First-principles data

Q: What does PBEsol give for the (001) face of silicon after addition of 1 Br, 1 P and 1 Si (structure no. 136554)?
A: The energy relative to the initial configuration is -1.17 eV.